Simulation summary

We ran AMSET without the carriers' screening of phonons (r2SCAN's bands fitted to HSE06's, with spin-orbit coupling) on Ga₄GeSb₂Te (I4̄2m) and found that its Seebeck coefficient with 10¹⁹ holes per cm³ at 600 K by AMSET is 319 μV/K, its rate at which polar phonons scatter holes in the pure crystal at 600 K is 19.9 per ps, its share of polar phonons in the pure crystal's scattering of holes at 600 K is 80 %, its ratio of the best axis's peak power factor with holes at 600 K by AMSET to the worst axis's at that doping is 1.1 and its conductivity with 10¹⁹ holes per cm³ at 600 K by AMSET is 216 S/cm. When ThOTe (P4/nmm) (temperature: 600, bands: hse06, carriers: holes, doping: 19) is calculated with AMSET without the carriers' screening of phonons (r2SCAN's bands fitted to HSE06's, with spin-orbit coupling), the Seebeck coefficient with 10¹⁹ holes per cm³ at 600 K by AMSET is 233 μV/K, the peak power factor with holes at 600 K by AMSET is 3.7 μW/(cm K²), the peak power factor with holes at 600 K by AMSET along the best axis is 4.8 μW/(cm K²), the ratio of the best axis's peak power factor with holes at 600 K by AMSET to the worst axis's at that doping is 2.8 and the peak figure of merit with holes at 600 K for an assumed lattice is 0.19. When ordered AgGaSe₀.₅S₁.₅ (C2) (temperature: 600, bands: hse06, carriers: holes, doping: 19) is calculated with AMSET without the carriers' screening of phonons (r2SCAN's bands fitted to HSE06's, without spin-orbit coupling), the Seebeck coefficient with 10¹⁹ holes per cm³ at 600 K by AMSET is 450 μV/K, the peak power factor with holes at 600 K by AMSET is 7.2 μW/(cm K²), the peak power factor with holes at 600 K by AMSET along the best axis is 8.3 μW/(cm K²), the ratio of the best axis's peak power factor with holes at 600 K by AMSET to the worst axis's at that doping is 1.4 and the peak figure of merit with holes at 600 K for an assumed lattice is 0.33. When the scandium indium sulfide ScIn₃S₆ (R3) is calculated with AMSET without the carriers' screening of phonons (r2SCAN's bands fitted to HSE06's, with spin-orbit coupling), the Seebeck coefficient with 10¹⁹ holes per cm³ at 600 K by AMSET is 517 μV/K, the rate at which polar phonons scatter holes in the pure crystal at 600 K is 288.7 per ps, the share of polar phonons in the pure crystal's scattering of holes at 600 K is 95 % and the conductivity with 10¹⁹ holes per cm³ at 600 K by AMSET is 5 S/cm.